| crystal | symmetry | theory | remark | E_mix (ref. ZrTiSi2O8 and HfZrSi2O8, both I-4m2) [meV atom⁻¹] |
|---|---|---|---|---|
| ordered Hf0.25Zr0.5Ti0.25SiO4 | #115 | LDA | doubtful: it includes the strain energy of another functional's geometry | 3.955 |